First-principles data

bixbyite In2O3 in Ia-3, Au on In's site, S6-symmetric In site, neutral by r2SCAN meta-GGA => Au–O distance to the 4 nearest O neighbors 2.05 Å, Au–O stretching force constant for the 4 nearest O neighbors 10.4 eV/Å², 5th to 6th shortest Au–O interatomic distance 2.61 Å, bond-stretching force constant k between Au and its 5th through 6th closest O atoms 1.1 eV/Å²